Simulation summary

ordered In<sub>0.25</sub>Al<sub>0.75</sub>Sb (P-43m, no. 215), (2 1 0) surface plane, top layer Sb, then 2 Al, from the bulk band edges by hybrid DFT (HSE06) -> electron affinity 3.40 eV
Pt<sub>3</sub>Ba<sub>2</sub>O<sub>8</sub> (C2/m, no. 12), (1 0 0) surface plane, top layer Ba, then 3 O, from the bulk band edges by hybrid DFT (HSE06) (remark: The ionisation energy lies outside the usual range, so it may be wrong) -> electron affinity 0.07 eV
KMo2O2Cl7 (C2/c), (110) surface, ending in O (out of OCl) over Cl (out of OCl) and Mo, from the bulk band edges by r2SCAN+U+rVV10 -> electron affinity 4.93 eV
ordered BeSe<sub>0.5</sub>S<sub>0.5</sub> (I-42d, no. 122), (1 0 2) surface plane, top layer Be<sub>2</sub>SeS, then Be<sub>2</sub>SeS, from the bulk band edges by DFT (r2SCAN) -> electron affinity 3.13 eV
Ag2BeSiS4 (I-4), (001) surface, ending in half a plane of AgBe over 2 S, from the bulk band edges by hybrid DFT (HSE06) -> electron affinity 3.55 eV
As<sub>2</sub>Te<sub>2</sub>S (R-3m, no. 166), (10-17) surface plane, top layer Te, then As, from the bulk band edges by r2SCAN+rVV10 -> electron affinity 4.42 eV
ordered In<sub>0.5</sub>Al<sub>0.5</sub>N (Pmc2<sub>1</sub>, no. 26), (1 0 0) surface plane, top layer AlN, then InN, from the bulk band edges by DFT (r2SCAN) -> electron affinity 4.35 eV
ordered Cd<sub>0.25</sub>Zn<sub>0.75</sub>Se (Amm2, no. 38), (0 1 0) surface plane, top layer CdZnSe<sub>2</sub>, then Se, from the bulk band edges by hybrid DFT (HSE06) -> electron affinity 4.09 eV
VPbO<sub>3</sub>Cl (Pnma, no. 62), (1 0 0) surface plane, top layer Pb, then O, from the bulk band edges by r2SCAN+rVV10 -> electron affinity 4.25 eV
Rb2U2O7 (P21/c), (010) surface, ending in 2 O over RbUO, from the bulk band edges by hybrid DFT (HSE06) -> electron affinity 1.59 eV
Cu<sub>2</sub>Bi<sub>2</sub>O<sub>2</sub>TeS (P4mm, no. 99), (1 0 0) surface plane, top layer BiCuOS, then BiCuOTe, from the bulk band edges by DFT (r2SCAN) -> electron affinity 3.82 eV
Ca<sub>2</sub>GeB<sub>2</sub>O<sub>7</sub> (P-42<sub>1</sub>m, no. 113), (1 0 1) surface plane, top layer O (out of BO<sub>3</sub>), then Ca, BO<sub>2</sub> (out of BO<sub>3</sub>) and GeO, from the bulk band edges by DFT (r2SCAN) -> electron affinity 1.55 eV
ZnMg<sub>2</sub>S<sub>3</sub> (Cc, no. 9), (0 1 0) surface plane, top layer MgZnS<sub>2</sub>, then Mg<sub>2</sub>S<sub>2</sub>, from the bulk band edges by hybrid DFT (HSE06) -> electron affinity 2.97 eV
La3Gd5O12 (I212121), (011) surface, ending in GdO over O, from the bulk band edges by DFT (r2SCAN) -> electron affinity 0.70 eV
InRbS<sub>2</sub> (C2/c, no. 15), (1 1 0) surface plane, top layer In, then 2 S and S, from the bulk band edges by r2SCAN+rVV10 -> electron affinity 2.96 eV
ZnS (P3m1), (11-20) surface, ending in ZnS over ZnS, from the bulk band edges by hybrid DFT (HSE06) -> electron affinity 3.39 eV; vs observed: ZnS (zincblende, F-43m): electron affinity = 3.9 eV